{"compound": "layered hexagonal (held flat) GaN with Mg on 25% of the cation sites and Ge on 25% of the cation sites", "system": "stress-free, one quasi-random Ga24Mg12Ge12N48 cell", "method": "HSE06 on r2SCAN+rVV10 geometries", "remark": "not checked against measurements", "highest occupied level relative to that of the wurtzite phase, aligned at the anions [eV]": 0.33, "conduction band edge position relative to the wurtzite conduction band edge, aligned at the anions [eV]": -0.17}
{"compound": "planar-constrained layered-hexagonal Al₀.₇₅Sc₀.₂₅N:As (As on 4.17% of anion sites)", "system": "stress-free, Al₃₆Sc₁₂N₄₆As₂ SQS supercell, one configuration", "method": "HSE06 on r2SCAN+rVV10 geometries", "remark": "not checked against measurements", "highest occupied level relative to that of the wurtzite phase, aligned at the anions [eV]": 1.01, "conduction band edge position relative to the wurtzite conduction band edge, aligned at the anions [eV]": -0.16}
{"compound": "ZnO, layered hexagonal, buckling suppressed by constraint, Ga dopant on 12.5% and compensating V_cation on 6.25% of cation sites", "system": "stress-free, Zn₃₉Ga₆O₄₈ SQS supercell, one configuration", "method": "HSE06 on r2SCAN+rVV10 geometries", "remark": "not checked against measurements", "highest occupied level relative to that of the wurtzite phase, aligned at the anions [eV]": -0.25, "conduction band edge position relative to the wurtzite conduction band edge, aligned at the anions [eV]": 0.03}
{"compound": "zinc-blende-type Zn₀.₆₇Mg₀.₃₃O alloyed with Sn, with cation-site fractions of 4.17% Sn and 4.17% compensating vacancies", "system": "stress-free, Zn₂₈Mg₁₆Sn₂O₄₈ SQS supercell, one configuration", "method": "HSE06 on r2SCAN+rVV10 geometries", "remark": "not checked against measurements", "highest occupied level relative to that of the wurtzite phase, aligned at the anions [eV]": 0.22, "conduction band edge position relative to the wurtzite conduction band edge, aligned at the anions [eV]": -0.26}
{"compound": "titanium- and carbon-doped cubic rocksalt AlN (8.33% of cation sites and 8.33% of anion sites, respectively)", "system": "stress-free, Al₄₄Ti₄C₄N₄₄ SQS supercell, one configuration", "method": "HSE06 on r2SCAN+rVV10 geometries", "remark": "not checked against measurements", "highest occupied level relative to that of the wurtzite phase, aligned at the anions [eV]": 0.66, "conduction band edge position relative to the wurtzite conduction band edge, aligned at the anions [eV]": -0.91}
{"compound": "rock salt AlN with Be on 8.33% of the cation sites and Ge on 8.33% of the cation sites", "system": "stress-free, one quasi-random Al40Be4Ge4N48 cell", "method": "HSE06 on r2SCAN+rVV10 geometries", "remark": "not checked against measurements", "highest occupied level relative to that of the wurtzite phase, aligned at the anions [eV]": 0.52, "conduction band edge position relative to the wurtzite conduction band edge, aligned at the anions [eV]": 0.09}
{"compound": "Dy-doped rocksalt AlN with 25% of the cation sites substituted", "system": "stress-free, Al₃₆Dy₁₂N₄₈ SQS supercell, one configuration", "method": "HSE06 on r2SCAN+rVV10 geometries", "remark": "not checked against measurements; 4f levels left out", "highest occupied level relative to that of the wurtzite phase, aligned at the anions [eV]": 0.58, "conduction band edge position relative to the wurtzite conduction band edge, aligned at the anions [eV]": -0.50}
{"compound": "AlN in the NaCl (B1) structure containing 12.5% beryllium and 12.5% hafnium on the metal sites", "system": "stress-free, Al₃₆Be₆Hf₆N₄₈ SQS supercell, one configuration", "method": "HSE06 on r2SCAN+rVV10 geometries", "remark": "not checked against measurements", "highest occupied level relative to that of the wurtzite phase, aligned at the anions [eV]": 0.23, "conduction band edge position relative to the wurtzite conduction band edge, aligned at the anions [eV]": 0.01}